Computed values

RuO(CH2CHCHCH2)* → RuO* + CH2CHCHCH2* on Ru(10-15) / r2SCAN+rVV10//rev-vdW-DF2 (remark: this method puts whole depositions too far uphill; a bond is so stretched that an adsorbate may be little more than its pieces) / reaction energy for separately adsorbed reactants and products: -0.61 eV
scission of surface-bound CNH2 into surface-bound NH2 and a carbon adatom on Mo(110) / optB88-vdW//rev-vdW-DF2 (remark: not checked against measurements) / reaction energy for separately adsorbed reactants and products: -0.79 eV